Computed values

1. Al diffusion along the coincidence interface of Cu(111) with Si-terminated 3C-SiC(111), matched at 13:9 surface cells, rotated by 13.9°, SiC strained by -1.4% and -1.4%: r²SCAN (remark: this method missed its lab check; an idealized interface) migration barrier of the Al_Cu–V_Cu complex in the [-101] direction 0.84 eV, migration barrier of the Al_Cu–V_Cu complex in the [1-21] direction 0.84 eV